Simulation summary

Compound	Symmetry	Case	Functional	Unrelaxed formation energy [eV]	Change of net moment [μB]
S5Sc7Si	Cmcm, orthorhombic	v_{S}[0] defect, lattice site 4a (0 0 0), μ_S at the S-rich limit	r²SCAN	4.36	0.0
BBaBiO4	Pnma, orthorhombic	v_{Bi}[0] defect, Bi-rich	r²SCAN	7.17	1